DFT results

Compound	System	Method	Remark	Result
formation of surface-bound ethylcyclopentadienyl and SiH2 from adsorbed cyclo[C(CH2CH3)(SiH2)CHCHCHCH] on the mixed Co–Si termination of CoSi2(110)	-	rev-vdW-DF2	not checked against measurements	reaction energy (each species adsorbed separately) -0.01 eV
elementary step Si2H6(ads) + Cl(ads) → SiH3SiH2(ads) + HCl(ads) on Si-terminated Mo3Si(110) at a precoverage of 8.9 Cl nm⁻²	slab cell with a surface area of 1.35 nm²	rev-vdW-DF2	not checked against measurements; an adsorbed state may be short-lived; the layer rearranges into a higher form than its reference, and a lower one may exist	reaction energy (each species adsorbed separately) 0.48 eV
Si(100)-(2×1), with one H on each dimer atom	etch step (*Si)2(*SiH)SnH + H(g) → (*Si)2SnH2 + *SiH• (H• breaking the Sn-Si dimer bond, from the Sn side; Sn in place of the reacting Si atom), 1.18 nm² cell	HSE06-D3(BJ)//r²SCAN+rVV10 with a ωB97M-V cluster correction	not checked against measurements	reaction energy (from the separated reactants to the product) -0.94 eV
the reaction NH3* → NH2* + H* on Rh(211) precovered with 9.4 NH per nm²	1.07 nm² cell	r²SCAN+rVV10//rev-vdW-DF2	not checked against measurements; the slab's lower magnetic state isn't used	reaction energy (each species adsorbed separately) -0.20 eV
the reaction H2O* + Br* → HBr* + OH* on Si-terminated Mo5Si3(110)	-	rev-vdW-DF2	not checked against measurements	reaction energy (each species adsorbed separately) 0.94 eV
reaction Al(CH3CH(CH2)CH3)2F* → Al(CH3CH(CH2)CH3)F* + CH3CH(CH2)CH3* on Al-terminated D023-ZrAl3(110)	-	RPBE//rev-vdW-DF2	this method puts whole depositions too far uphill	reaction energy (each species adsorbed separately) -0.35 eV
decomposition of HCHO* to CH2* + O* over Ru(0001) in the presence of coadsorbed cyclopentadienyl (Cp) at 1.9 nm⁻²	slab cell with a surface area of 1.59 nm²	optB88-vdW//rev-vdW-DF2	not checked against measurements	reaction energy (each species adsorbed separately) -0.99 eV
silicon-rich hydrogenated amorphous silicon nitride (SiN:H) with 13% H (modelled as Si52N56H16)	reaction Si-H + NH3 → Si-NH2 + H2 of one molecule with one Si-H bond, at one 1.49 Å bond picked as typical, with the attacked Si bonded to 1 H, 2 N and 1 Si, and the leaving H to 1 Si	r²SCAN on r²SCAN+rVV10 geometries	the same calculation in r2SCAN+rVV10 missed its lab check on reaction energies; the glass is a bond-switching model	reaction energy (from the free gas and the empty glass, with the by-product removed to the gas, negative if favourable) -0.42 eV
reaction Al(acac)(CH3)* → Al(acac)* + CH3* on Pt(111)	acac: acetylacetonate	rev-vdW-DF2	this method puts whole depositions too far uphill	reaction energy (each species adsorbed separately) -0.32 eV
the reaction Hf(NH)Br3* → Hf(NH)Br2* + Br* on Hf/N-terminated HfN(100)	-	r²SCAN+rVV10//rev-vdW-DF2	this method puts whole depositions too far uphill	reaction energy (each species adsorbed separately) 0.63 eV
CH3CH2C(O)CHCCCH* dissociation to CH2CH2C(O)CHCCCH* + H* at the (100) surface of iridium	-	RPBE//rev-vdW-DF2	not checked against measurements	reaction energy (each species adsorbed separately) -0.13 eV
(110) surface of AlAs, otherwise clean	reaction SiH3* → SiH2* + H* (decomposition of an adsorbed fragment; the group's H moves to a surface Al atom that is two bonds from its site, and its Si atom bonds to a surface As atom that is three or more bonds from its site) at two bonded surface atoms (Al-SiH3 and As-H), A_cell = 1.36 nm²	RPBE//r²SCAN+rVV10	not checked against measurements	reaction energy 0.21 eV; reaction energy (to the product, at the best site found) 0.04 eV
a-SiCN:H with 21 at.% H (modeled as Si46N32C26H28)	reaction Si-C + HCl → Si-Cl + H-C of one molecule with one Si-C bond, mean value for 2 representative bonds	rev-vdW-DF2 on r²SCAN+rVV10 geometries	the same calculation in r2SCAN+rVV10 missed its lab check on reaction energies; the glass is a bond-switching model; this glass's gap and easiest reactions may be those of defects; many such bonds gave no path	reaction energy (from the free gas and the empty glass, negative if favourable) -0.35 eV
hydrogenated amorphous silicon, with 10% H (modelled as H12Si108)	reaction Si-H + HBr → Si-Br + H2 of one molecule with one Si-H bond, at one 1.5 Å bond picked as typical, with the attacked Si bonded to 2 H and 2 Si, and the leaving H to 1 Si	rev-vdW-DF2 on r²SCAN+rVV10 geometries	the same calculation in r2SCAN+rVV10 missed its lab check on reaction energies; a learned potential made the glass; some cells of the glass have a lower form; the molecule splits at another bond first	reaction energy (from the free gas and the empty glass, with the by-product removed to the gas, negative if favourable) -0.30 eV
GaN (10-10) surface, otherwise clean	reaction CH3* + H* → CH4(g) (recombinative desorption) at two top atoms that face each other across a trough (Ga-CH3 and N-H), in-plane supercell area 1.32 nm²	RPBE//r²SCAN+rVV10	not checked against measurements	reaction energy (to the separated products) 0.57 eV; reaction energy (to the adsorbed products, before desorption) 0.69 eV; desorption energy of the gaseous product -0.11 eV
hydroxylated anatase TiO2(001), with 4.7 terminal OH per nm²	reaction O-H* + O-Ti(C5Me5)(OMe)2* → (O)2Ti(C5Me5)(OMe)* + MeOH (later ligand exchange; following O-H* + Ti(C5Me5)(OMe)3 → O-Ti(C5Me5)(OMe)2* + MeOH; the grafted Ti is bonded to one O of the surface), 1.28 nm² cell	RPBE//r²SCAN+rVV10	not checked against measurements	reaction energy (to the separated products) 0.06 eV; reaction energy (to the separated products, at the best site found) -0.06 eV; reaction energy (to the adsorbed products, before desorption) 0.45 eV; desorption energy of the gaseous product -0.39 eV
conversion of adsorbed NiCl2 and adsorbed boron into adsorbed NiCl and adsorbed BCl on Ni(111)	-	RPBE//rev-vdW-DF2	this method puts whole depositions too far uphill	reaction energy (each species adsorbed separately) -0.71 eV
SiI2CH3* → SiICH3* + I* on Si-terminated ZrSi2(021) (c < a < b)	-	r²SCAN+rVV10//rev-vdW-DF2	not checked against measurements	reaction energy (each species adsorbed separately) -0.92 eV
the reaction SiClN(CH3)2* → N(CH3)2* + SiCl* on Sc/Si-terminated ScSi(010) (axes c < a < b)	-	RPBE//rev-vdW-DF2	not checked against measurements; a bond is so stretched that an adsorbate may be little more than its pieces	reaction energy (each species adsorbed separately) -0.89 eV
Al(CH3)3* + MoF6* → Al(CH3)3F* + MoF5* on Mo(111)	-	optB88-vdW//rev-vdW-DF2	this method puts whole depositions too far uphill	reaction energy (each species adsorbed separately) -1.28 eV
SiH2Cl2* → SiH2Cl* + Cl* on Si-terminated IrSi(011) (b < a < c) with 19.1 Ir nm⁻² preadsorbed	slab cell with a surface area of 1.57 nm²	RPBE//rev-vdW-DF2	not checked against measurements; the surface itself rearranges; it may split as it lands; an adsorbed state may be short-lived	reaction energy (each species adsorbed separately) -1.11 eV
formation of SiH2N(C(CH3)(NCH(CH3)2))(CH(CH3)2)* and H* from SiH3N(C(CH3)(NCH(CH3)2))(CH(CH3)2)* on the (111) surface of copper	-	rev-vdW-DF2	not checked against measurements; a lower, chelated state may have been missed	reaction energy (each species adsorbed separately) -0.54 eV
HCO(ads) → CO(ads) + H(ads) on RuAl(110) with mixed Al/Ru termination	-	rev-vdW-DF2	not checked against measurements	reaction energy (each species adsorbed separately) -0.87 eV
SiHCl3* → SiHCl2* + Cl* step on Si-terminated NiSi2(111) at a CH2CHCH2 precoverage of 5.2 nm⁻²	slab cell with a surface area of 1.15 nm²	RPBE//rev-vdW-DF2	not checked against measurements; the surface itself rearranges; the layer has a lower arrangement that the search missed; the search may have missed a lower arrangement of the layer	reaction energy (each species adsorbed separately) 1.52 eV